Calculated properties

AgCoTe4 (space group P21/c); r2SCAN+rVV10; ρ_calc: 7.72 g/cm³; E_hull (compound itself excluded from the hull): 17 meV/atom; atomization energy per atom: 3.13 eV per atom; total density of states (TDOS) at E_F: 0.38 per eV per atom
YHf2N3 (space group P63mc); PBEsol; modulus of rigidity: 167 GPa; modulus of elasticity in tension: 408 GPa
LiCu5Mg3Zn4Al4Se16(1-12) slab (space group P1); r2SCAN; surface energy per unit area: 0.48 J/m2
NiGe(OH)6 (space group R-3); r2SCAN+U (remark: the magnetic order is undecided); largest site-resolved magnetic moment: 1.73 μB; saturation magnetization: 0.00 T; energy advantage of parallel spin alignment over the best alternative arrangement: 0.0 meV per magnetic atom
Ba3HfNb4O15 (space group P4bm); r2SCAN; clamped-ion dielectric constant ε_∞ for polaron modeling: 4.93; average LO phonon energy: 63 meV
K7Ti4ON7 (space group Pmc21); r2SCANh; enthalpy of formation: -1.09 eV per atom
WO3(011) slab (space group P212121), on: cation; r2SCAN+U; ΔE_ads(H2O) at a metal/metalloid cation site: -1.29 eV; ΔE_ads(NH3) at a metal/metalloid cation site: -1.61 eV; adsorption energy difference (H2O minus NH3) at a metal or metalloid cation site: 0.32 eV
MgAu2SiTe4 (space group I-42m); r2SCAN+rVV10; calculated electronic band gap: 0.29 eV
RbAcSiO4 (space group Pnma); r2SCAN; enthalpy of formation: -3.18 eV per atom
ZnZr(PO4)2 (space group I-4m2); PBE0; net spin moment: 0.00 μB per atom
Sr7BeTa32O88 (space group P3); r2SCAN; net spin moment: 0.00 μB per atom
SrLaCdSbO6 (space group Pc); HSEsol; calculated minimum direct band gap: 4.16 eV; calculated band gap including spin-orbit coupling: 4.16 eV; ρ_calc: 6.83 g/cm³; E_hull (compound itself excluded from the hull): -20 meV/atom